Simulation summary

formula; space group; system; functional; computed largest energy gap near the Fermi level [eV]; computed energy separation between the highest filled and lowest empty states [eV]
HgAl₂Po₄; I4̄, tetragonal; neutral Al monovacancy (site 1 of 2), 35-atom simulation cell; DFT-r2SCAN; 0.599; 0.000